First-principles data

## bare rutile-phase SnO2(110) slab, top Sn atom (originally bonded to 5 O) carrying 1 HCOO (the surface has 1 H on its O atoms), 1.29 nm² slab cell
r2SCAN+rVV10 results
remark: sensitive to the slab's thickness
Bader charge of the Sn atom: 2.61 e
total Bader charge of the ligands: -0.66 e
outward displacement of the Sn atom: 0.11 Å
length of the Sn atom's shortest bond to the surface: 2.05 Å
number of the Sn atom's remaining bonds to the surface: 5

## 2H-WS2, point defect Sn_{S}
r2SCAN+rVV10 results
remark: this charge state isn't settled
Bader charge of the Sn atom (defect charge 0): 0.58 e